When carbon disulfide (No. 194) (at 1.5 GPa) is calculated with PBEsol+D3(BJ) (remark: doubtful: it includes the strain energy of another functional's geometry), the ΔH relative to Pnma is 1056 meV per atom.